First-principles data

the gas-phase dissociative ionization e⁻ + Zn(NH2) → Zn⁺ + NH2 + 2 e⁻ was studied in PBE0-D3(BJ)//ωB97X-D3(BJ) (remark: not checked against measurements), where its thermodynamic threshold energy at 0 K equals 10.35 eV.
Within TASK on r2SCAN geometries, InAs (F-43m) with Ge on 1.56% of the As sites (2.8×10²⁰ cm⁻³) (periodic array of neutral dopants, at the undoped r2SCAN+rVV10 lattice, no spin-orbit coupling) (remark: the same calculation in HSE06 missed its lab check) is found to have a calculated energy gap change due to doping, between the band edges of host character of -0.042 eV.